DFT results

Within PBEsol on HSE06 geometries, a Ca-for-Zr substitution in m-zirconia (charge -1, spin 1/2, about C1 symmetry, nucleus: Zr with 7 O at 2.03 to 2.31 Å, 4.55 Å from the atom with the most spin) (remark: this charge is never the stable one; the isotropic part is numerically unsure by about 3 MHz; the isotropic part lacks core polarization) is found to have a ⁹¹Zr isotropic hyperfine coupling constant of 0.45 MHz.